Calculated properties

With PBEsol, we obtain for Si: the Si(001) surface with 4 Ge added, structure 7cc7fa an energy from the start of -2.21 eV.